First-principles data

Crystal  Space group  Functional  Unscreened plasma energy of free electrons [eV]  Least unscreened plasma energy over polarisations [eV]  Lowest plasmon [eV]  Sunlight absorbed by an opaque piece [%]  Daylight through a 10 nm film [%]  Width of hyperbolic range [eV]
orthorhombic La2Rh4Sb3  Cmce  r²SCAN  2.48  2.06  14.29  48  29  0.00